DFT results

r2SCAN gives the (10-10) surface of LaPdGa (P-62m) (12.4 Å film) a surface energy per unit area of 1.12 J/m2.
PET-OMAD-S (machine-learned potential) predicts that the orthorhombic MoPt2SiGe2 (010) surface (Pmc2_1) (9.3-Å-thick slab) has a surface energy per unit area of 2.64 J/m2.
r²SCAN+SOC predicts that a neutral Zr-on-Hf antisite in tetragonal HfZrAuAg (P4mm) (32-atom supercell, referenced to the pure elements) (remark: doubtful: it includes the strain energy of another functional's geometry) has a formation enthalpy of -0.03 eV.
PBEsol predicts that the neutral Pt vacancy (5-fold site) in orthorhombic Ca2Pt3PdSi4 (C222) (30-atom supercell, referenced to the pure elements) (remark: doubtful) has a formation enthalpy of 3.13 eV.
optB86b-vdW gives a Mg dopant on a Sn site in hexagonal Ti4C2GeSn (P-6m2) (1 in every 4 substituted) a density of states within about 0.4 eV of the Fermi energy of 0.430 states/eV per atom.
PBEsol gives Sr2ZrTiO6 (I4/m) a mean atomic volume of 12.8 Å³ per atom.
HSE06 predicts that a neutral Cr vacancy in YCrO4F (C2/m) (28-atom cell) has a calculated max. energy gap near EF of 1.609 eV and a calculated occupied-unoccupied gap of 1.400 eV.
r²SCAN+rVV10 predicts that the hexagonal NiCo2Ge2 (11-20) surface (P-6m2) (7.7-Å-thick slab) (remark: not the ground state) has a workfunction of 4.94 eV.
PBEsol predicts that a freestanding sheet of In2Te3 has an ionization potential of 5.10 eV.
HSE06 predicts that the (11-20) surface of RbScTe2 (P63/mmc) (8.5 Å film) has a calculated energy band gap of 2.16 eV.
HSE06 gives the hexagonal Cu3Si (0001) surface (P6_3/mmc) (4.1-Å-thick slab) a calculated energy band gap of 0.00 eV.
SCAN+rVV10 gives monoclinic HfMnO4 (P2/c) (remark: not the ground state) a max. atomic spin moment ms of 2.691 Bohr magnetons.
r2SCAN gives the monoclinic MgLa2ZrO6 (010) surface (P2_1/c) (8.6-Å-thick slab) an electron affinity of 1.91 eV.
HSE06 gives the cubic Ba2Sr6Au (111) surface (Fm-3m) (21.1-Å-thick slab) a calculated energy band gap of 0.00 eV.
PET-OMAD-S+D3(BJ) (machine-learned potential) predicts that monoclinic TaTe4Cl (C2/c) has a mean atomic volume of 25.9 Å³ per atom.
MACE-MPA-0+D3(BJ) (machine-learned potential) predicts that HfGeO4 (I41/amd) has a G_VRH of 79.51 GPa, a VRH-averaged elastic modulus E of 211.8 GPa, a C11 of 363.2 GPa, a C12 of 85.93 GPa, a C13 of 142.3 GPa and a C33 of 443.9 GPa.
PBEsol gives a Pb dopant on a Si site (next to 4 Si and 4 Zr) in monoclinic ZrSi2 (C2/c) (1 in every 20 substituted) a density of states within about 0.4 eV of the Fermi energy of 0.282 states/eV per atom.
PBEsol predicts that cubic Ag4Ta3NbO12 (Im-3m) has an electron effective mass m* of 0.33 m_0.
HSE06 predicts that an Al dopant on a Zn site in orthorhombic ordered Cd0.75Zn0.25Se (Pmm2) (1 in every 4 substituted) has a calculated max. energy gap near EF of 1.512 eV and a calculated occupied-unoccupied gap of 0.000 eV.
r2SCAN gives the neutral Se vacancy (next to 3 Zr) in trigonal LiZrMn2Se6 (P-3m1) (30-atom supercell, referenced to the pure elements) (remark: doubtful: it includes the strain energy of another functional's geometry) a formation enthalpy of 3.12 eV.
r2SCAN gives the orthorhombic NbW4Mo (100) surface (Cmm2) (9.5-Å-thick slab) a surface energy per unit area of 3.89 J/m2.
r²SCAN+rVV10 predicts that the monoclinic Na3SbCo2O6 (010) surface (C2/m) (13.6-Å-thick slab) has an ionization potential of 3.67 eV.
r2SCAN gives triclinic NbNi2Te2Se (P-1) a density of states within about 0.4 eV of the Fermi energy of 0.555 states/eV per atom.
PET-OMat-S+D3(BJ) (machine-learned potential) gives the orthorhombic SrYAgSSe2 (110) surface (Cmcm) (3.9-Å-thick slab) a surface energy per unit area of 0.89 J/m2.
r2SCAN gives the monoclinic Zr3Nb2N5 (100) surface (C2/m) (9.2-Å-thick slab) a mean nearest-neighbour (NN) spacing of 2.113 angstrom, a film thickness measured between the outermost atomic centers of 7.968 angstrom and a minimum atomic pair distance r_min of 2.020 angstrom.
BEEF-vdW predicts that neutral interstitial B in monoclinic CuAu2Te4 (C2/m) (28-atom supercell, referenced to the pure elements) (remark: doubtful: it includes the strain energy of another functional's geometry) has a formation enthalpy of 2.67 eV.
PBEsol predicts that MoWS3 (Pm) has a mean atomic volume of 16.0 Å³ per atom.
PBEsol predicts that a neutral Y-on-Sc antisite in tetragonal YScCu (I4mm) (supercell of 27 atoms) has a density of states within about 0.4 eV of the Fermi energy of 1.198 states/eV per atom.
LDA predicts that the (100) surface of RbCl2 (I4/mmm) (11.2 Å film) (remark: doubtful: it includes the strain energy of another functional's geometry) has a surface energy per unit area of 0.25 J/m2.
LDA predicts that the tetragonal LaCoPdP2 (110) surface (P4/nmm) (4.1-Å-thick slab) has a workfunction of 3.65 eV.
PBEsol gives the (110) surface of NH4At (P-43m) (9.2 Å film) a calculated min. direct gap of 2.348 eV.
r2SCAN predicts that a neutral Ta-on-Pt antisite in tetragonal TaPt (P4/nmm) (supercell of 32 atoms) has an average displacement of first-nearest-neighbor atoms away from the defect site of 0.007 angstrom and a greatest distance moved by any host atom of 0.143 angstrom.